| Formula | Symmetry | Functional | Result |
|---|---|---|---|
| orthorhombic intermetallic Ca2Au3In4 | No. 62 | DFT (r2SCAN) | DOS at the Fermi level (SOC included) 0.40 per eV per atom |
| hexagonal intermetallic Ca3CuAl3Sn2 | No. 189 | DFT (r2SCAN) | minimum Cu–Al interatomic distance 2.75 Å; minimum Al–Sn interatomic distance 2.91 Å; minimum Ca–Cu interatomic distance 2.95 Å |
| rhombohedral intermetallic TiTa3Fe8 | No. 160 | DFT (r2SCAN) | Vzz at the Ti nucleus 0.14 ×10²¹ V/m²; EFG asymmetry parameter η at the Ti site 0.00; absolute value of the nuclear quadrupole coupling constant of titanium 0.810 MHz; highest-frequency Ti NQR line 0.173 MHz |
| epsilon-Ti2N | - | DFT (r2SCAN) | R(450 nm) 47 %; R(550 nm) 51 %; R(633 nm) 49 %; R(650 nm) 49 % |
| monoclinic Rb3Ho2YS6 (rubidium holmium yttrium sulfide) | No. 12 | r2SCAN+rVV10 | 4p-projected electron count per Rb site in the occupied bands 6.0; normalized first moment of the occupied Rb 4p projected density of states about the VBM -10.15 eV; 5d-projected electron count per Ho site in the occupied bands 1.8; 4d-projected electron count per Y site in the occupied bands 1.7; 3p-projected electron count per S site in the occupied bands 4.9; normalized first moment of the occupied S 3p projected density of states about the VBM -1.44 eV |
| monoclinic Na2CaPaS4 (sodium calcium protactinium sulfide) | No. 10 | DFT (r2SCAN) | ΔE_hull 13 meV/atom; cohesion energy 4.73 eV atom⁻¹; density 3.92 g/cm3; ΔHf (incl. SOC) -1.920 eV atom⁻¹ |
| Na2CaAsF | P4/mmm | DFT (r2SCAN) | hole effective mass mh* in the (001) plane 0.32 m₀; c-axis hole effective mass 8.0 m₀ |
| tetragonal intermetallic Sr5In4Ga | No. 123 | DFT (r2SCAN) | imaginary dielectric function ε2 (interband only) at 3 eV 5.0; imaginary dielectric function ε2 (interband only) at 5 eV 4.5 |
| C7H5MnNO5 | P21/c | r2SCAN+rVV10 | average on-site plus induced spin moment μs per Mn 5 μ_B |
| trigonal Nb3HfC2As2 | No. 156 | DFT (r2SCAN) | bare plasma frequency ωpl 3.86 eV; rms electron group velocity at EF 5.84 ×10⁵ m/s; ρ0 × λ 20.0 ×10⁻¹⁶ Ω m²; minimum plasma frequency 3.82 eV; maximum plasma frequency 3.94 eV; ρλ product along the best axis 19.0 ×10⁻¹⁶ Ω m² |
| MgSb2F12 | C2 | hybrid DFT (HSE06) | calculated bandgap 6.90 eV |
| triclinic NiV11O18 (nickel vanadium oxide) | No. 1 | r2SCAN+U | electronic density of states at the Fermi level N(EF) 0.23 per eV per atom |
| Ta2Ni3Se8 | Pbam | DFT (r2SCAN) | m*_DOS (electrons) 0.82 m₀; effective conduction band density of states (300 K) 1.9e+19 cm⁻³; energy separation to the next conduction band 0.10 eV; effective mass (holes) 2.1 m₀; valence-band density-of-states effective mass 4.2 m₀; effective density of states at the valence band edge at 300 K 2.1e+20 cm⁻³ |
| orthorhombic intermetallic AgGa3Al6 | No. 36 | DFT (r2SCAN) | average Ag Bader charge -1.15 e; average Ga Bader charge -0.79 e; average Al Bader charge 0.59 e |
| tetragonal intermetallic RuRhPt4 | No. 123 | DFT (r2SCAN) | 4d-projected electron count per Ru site in the occupied bands 7.2; occupied Ru 4d band center relative to the Fermi level -3.21 eV; 4d-projected electron count per Rh site in the occupied bands 8.1; occupied Rh 4d band center relative to the Fermi level -2.92 eV; 5d-projected electron count per Pt site in the occupied bands 8.9; occupied Pt 5d band center relative to the Fermi level -3.76 eV |
| tetragonal intermetallic AgIn2Ga | No. 123 | DFT (r2SCAN) | volume-normalized absorption cross section of a small nanosphere in water (400–700 nm) 4.3 μm²/μm³; volume-normalized absorption cross section of a small nanosphere in water (700–1350 nm) 1.2 μm²/μm³ |